According to SOGGA, monoclinic lead cobalt tungstate in C2/m, monoclinic (remark: not the ground state) has a calculated electronic gap between occupied and empty levels of 0.000 eV.

According to DFT (PBEsol), nickel substituting for silver (NiAg) (site 2 of 2) in tetragonal Ag₂GaBO₄ in I4̄, tetragonal (12.5% Ni doping) has a calculated electronic gap between occupied and empty levels of 0.000 eV.